Simulation summary

- PdBaTe (space group #109): DFT-PBEsol (remark: without LO-TO splitting) highest phonon wavenumber at q = 0 (without LO–TO splitting) 168 cm^-1